Computed values

Task: estimate the LDA result for ordered W0.6Mo0.4 [Fmmm] (-1.5% [001] uniaxial strain) (remark: doubtful).
Answer: energy relative to the unstrained cell 4.074 meV/atom